We ran r2SCAN+rVV10 on Y₅Fe₂Te₂ (Cmcm) and found that its bulk modulus is 63 GPa.